DFT results

Q: What does rev-vdW-DF2 give for Ir_6 cluster on 1L-WS$_2$ (lowest-energy geometry found, no chemical reaction with the support) (remark: the same calculation in r2SCAN+rVV10 missed its lab check; rests on an intact structure that is metastable against reacting with the surface)?
A: The energy to split into adsorbed clusters of 4 and 2 atoms is 4.69 eV.

Task: estimate the GGA-PBEsol result for a 6-atom Pd cluster on bare tetragonal W2N(001), of the β-Mo2N type (lowest form found, unreacted with the surface) (remark: the same calculation in r2SCAN+rVV10 missed its lab check; rests on an intact structure that is metastable against reacting with the surface; the surface is metastable, as it has a lower form; the flat form isn't level).
Answer: energy to split into adsorbed clusters of 4 and 2 atoms 0.86 eV and energy to split into adsorbed clusters of 3 and 3 atoms 0.63 eV